Simulation summary

Task: estimate the DFT (r2SCAN) result for the (11-20) surface of WSiC2 (space group R3m) (9.3 Å film) (remark: doubtful: it includes the strain energy of another functional's geometry).
Answer: surface energy σ 2.08 J/m^2